[harmonic transition-state theory on r2SCAN+rVV10//rev-vdW-DF2] the reaction SiBr2* → SiBr* + Br* on Si-terminated NbSi2(10-12) precovered with 15.6 Si per nm², 1.53 nm² cell (remark: the same calculation in rev-vdW-DF2 missed its lab check on clean surfaces' barriers; the surface itself rearranges; an adsorbed state may be short-lived; the layer has a lower arrangement that the search missed; the layer is metastable): log10(k_1/s⁻¹), forward step, T = 200 °C = 8.0, log10(k_1/s⁻¹), forward step, T = 300 °C = 8.8, log10(k_1/s⁻¹), forward step, T = 400 °C = 9.4
[LAK on r2SCAN geometries] Te-substituted GaSb (F-43m, 3.12% Te occupancy on the Sb site, 5.5×10²⁰ cm⁻³), periodic dopant array, charge state q = 0, cell fixed to the undoped r2SCAN+rVV10 lattice, no SOC (remark: not checked against measurements): free electrons per dopant = 1
[HSE06 on r2SCAN geometries] Be-substituted AlP (F-43m, 3.12% Be occupancy on the Al site, 7.6×10²⁰ cm⁻³), non-SOC calculation, ordered array of neutral impurities, host at its undoped r2SCAN lattice constants (remark: this method missed its lab check): calculated change in E_g on adding as many holes to the undoped host in jellium = 0.005 eV, hole effective mass from the plasma frequency (undoped host in jellium, same p) = 0.613 m_0, unscreened ħω_p (undoped host, same hole concentration in jellium) = 1.31 eV
[r2SCAN] orthorhombic HfSi2 (space group Cmcm), C49, cell axes c < a < b, [001] tensile loading with transverse stresses relaxed to zero (remark: past the first instability in r2SCAN): energy relative to the unstrained structure at 26.2% tensile strain = 471.9 meV atom⁻¹
[PBEsol ΔSCF on r2SCAN+rVV10 geometries] β-Si3N4(0001) with 6.0 OH and 6.0 NH per nm², C atom (bonded to 2 H, C and Al; C-C 1.54 Å, C-Al 1.97 Å; one of 2 alike) of intact adsorbed AlEt3, coverage 0.67 per nm² (remark: its lab check passed, but had no case like this; the surface is metastable, as it has a lower form): C 1s binding energy (referenced to the vacuum level of the adsorbate-free surface, calibrated to one measured line) = 288.28 eV
[ωB97X-D3(BJ)] gas-phase conversion of TaBr4F to TaBr3F2 via protonolysis by HF with release of HBr: activation entropy ΔS‡ at 298 K and 1 bar for the singlet pathway from isolated reactants = -138.6 J/(mol K), vibrational zero-point component of Δ‡H on the singlet PES referenced to the separated reactants = -5.0 kJ mol⁻¹
[r2SCAN] cubic BN (space group F-43m), C_N–Mg_B pair, charge 0, atom: C with 3 B at 1.55 Å and 1 Mg at 1.91 Å, part of the defect: QTAIM atomic charge of C in the ground state = -1.83 e
[HSE06 ΔSCF on r2SCAN geometries] diamond (C), Al_C–Si_C pair, charge +1, atom: Si with 3 C at 1.79 Å and 1 Al at 2.22 Å, part of the defect (remark: such values missed their lab check; one k-point can split like atoms by about 0.3 eV; the frozen core may make Si's shifts 10 to 20% too large): ΔE_B(Si 2p) relative to Si_C (q = 0) = 1.79 eV
[HISS] 2H-AlN, Pt_Al, net spin moment: 3 μB for charge 0, 2 μB for charge -1: total mass-weighted distortion ΔQ (0/-1) = 1.49 amu^½ Å, largest single-atom relaxation between charge states 0 and -1 = 0.13 Å
[RPBE//rev-vdW-DF2] MoCl5 adsorbed on Si-terminated tetragonal MoSi2(112) precovered with 6.5 Cl per nm², 1.24 nm² cell (remark: the same calculation in rev-vdW-DF2 missed its lab check on clean surfaces; the surface itself rearranges; the layer rearranges into a higher form than its reference, and a lower one may exist; an adsorbed state may be short-lived; may include a further rebuilding of the surface): adsorption energy, with more negative values meaning stronger binding = 0.40 eV
[r2SCAN] F-doped amorphous Ga-Zn-O (one F_O, Ga:Zn = 1:2), O site originally coordinated by two Ga (1.83, 1.85 Å) and one Zn (1.99 Å), Fermi level at the CBM, referenced to ½F2 and ½O2 (remark: a learned potential made the glass; not checked against measurements; one site in one model; includes a lasting rearrangement of the glass): defect formation energy E^f[X^q] for q = +1 = -0.41 eV
[RPBE//rev-vdW-DF2] the reaction SiHBr* → SiH* + Br* on Si-terminated Mo5Si3(110) (remark: not checked against measurements): ΔE_r (each adsorbed species calculated separately) = -0.31 eV
[harmonic transition-state theory on RPBE//rev-vdW-DF2] elementary step Ru(CO)5* → Ru(CO)4* + CO* over Ru(0001) in the presence of 7.5 preadsorbed NH species per nm², periodic surface cell of 1.59 square nanometres (remark: a ligand is bound by another atom than usual; an adsorbed state may be short-lived; it may split as it lands; the layer has a lower arrangement that the search missed; may be too fast, as any rise to the separated fragments isn't counted): log10(k_1/s⁻¹), forward step, T = 200 °C = 13.0, log10(k_1/s⁻¹), forward step, T = 300 °C = 13.1, log10(k_1/s⁻¹), forward step, T = 400 °C = 13.1
[RPBE on rescaled r2SCAN geometries] tetragonal Al3Zr (space group I4/mmm), free-standing (001) nanofilm (thickness 2.8 nm), 19-atomic-layer D023 slab, both terminations Al, each cut 2.14 Å above the adjacent Al/Zr layer below it, 300 K, in-plane current along [110] (remark: not checked against measurements): ballistic electrical conductance per unit transverse length = 16.5 G₀/nm, Sharvin conductance per unit cross section G_Sh/A = 0.452 ×10¹⁵ S/m², ratio of ballistic conductance per cross-sectional area to that of the bulk = 1.07, fraction of bulk conductivity at the same constant scattering time = 0.972
[PBE0-D3(BJ) on r2SCAN+rVV10 geometries] Si52N56H16 model of Si-rich a-SiN:H with 13% hydrogen content, one He atom, lowest-energy site in one cell, centered 2.14 Å from the nearest atom of the pristine glass, shortest contact He–H 2.16 Å (remark: not checked against measurements; the glass is a bond-switching model): gas insertion energy E_ins (w.r.t. the free gas, negative for binding) = 0.04 eV
[HISS] C dangling bond with three Si back-bonds and added SH near the SiO2 interface on the polar faces of 4H-SiC, interface 2 (SiO2 on the carbon face, (000-1), of 4H-SiC), 1.0 Å into the 4H-SiC (remark: one site in one model; the site was built around H, so may be tight; a lower structure may be missing; a nearby site is lower; a lower state of another sort isn't counted; its depth differs with its charge; not checked against measurements): BE relative to a free SH radical (positive = bound), charge state +1 initial and final = 1.46 eV, binding energy (positive if bound) relative to a free SH radical (Fermi level at the VBM of 4H-SiC) = 1.30 eV
[transition-state theory on RPBE with PBEsol's prefactor] Ni_1 on W(211) (remark: the same calculation in r2SCAN+rVV10 missed its lab check on barriers): rate constant k_hop(25 °C) per path, easiest direction = 150000 s⁻¹, rate constant k_hop(100 °C) per path, easiest direction = 4.4e+06 s⁻¹, rate constant k_hop(250 °C) per path, easiest direction = 2.1e+08 s⁻¹, rate constant k_hop(400 °C) per path, easiest direction = 1.8e+09 s⁻¹
[HSE06] monoclinic ZrO2, Cl_O–Ta_Zr pair, charge +1, spin 1/2, on the O site with 3 Zr at a mean 2.09 Å, about C1 symmetry, nucleus: Zr with 7 O at 2.04 to 2.25 Å, 3.34 Å from the atom with the most spin (remark: hardly checked against measurements for such a metal; the isotropic part lacks core polarization): axial hyperfine parameter b of ⁹¹Zr (defined by A∥ = a + 2b) = 0.55 MHz
[HSE06] hafnon (HfSiO4), Si_Hf–Va_O pair, most stable geometry for each charge state (remark: its two charges lie on unlike sites or axes; it may have changed its form; not checked against measurements): defect level E(+2/0) − E_v, (001) biaxial strain of +2% = 3.826 eV
[LDA] wurtzite AlN with 16.7% Zn and 16.7% Hf on the cation sublattice, (0001) film under -2% biaxial strain, one quasirandom Al32Zn8Hf8N48 supercell, lowest of the unconstrained polarization-reversal paths found, 48 f.u. reversed (remark: not checked against measurements): ferroelectric switching barrier = 74.5 meV per formula unit
[rev-vdW-DF2] otherwise hydrogen-saturated 2×1 silicon (001) surface, band of the umbrella of GeH3 bonded to Ge (one mode per cell) at the reacting site after the step Ge2H6(g) → Ge2H5* + H* (at the two atoms of one dimer (bare Si and bare Ge)), slab model with a cell area of 2.4 nm² (remark: not checked against measurements; the product may have lower forms): infrared intensity I_⊥ (per cell, field perpendicular to the surface plane) = 1.7 km/mol
[PBEsol] Sn_5 cluster adsorbed on Ir(111), best structure from the search, no reaction with the substrate (remark: the same calculation in r2SCAN+rVV10 missed its lab check; the program warned about an electronic state): average energy per atom needed to remove all atoms of the cluster from the surface to vacuum as free atoms = 5.01 eV
[rev-vdW-DF2] isolated Al adatom on monolayer WS2 under 1.5% biaxial tensile strain (remark: the same calculation in r2SCAN+rVV10 missed its lab check on barriers; the program warned about an electronic state): lowest hopping diffusion barrier = 0.181 eV
[r2SCAN+rVV10] α-cristobalite SiO2(101) surface with 4.9 single silanol groups per nm², Cr atom (in C5CrO5; bonded to 5 C, and to O of the surface) of the adsorbed product of the step Cr(CO)6 → Cr(CO)5* + CO, surface concentration Γ = 0.61 nm⁻² (remark: the product may have lower forms): minimum Cr–C bond length = 1.83 Å, d_max(Cr–C) = 1.91 Å, d(Cr–O_surf) = 2.19 Å, height h above the top non-H atom of the adsorbate-free slab = 1.7 Å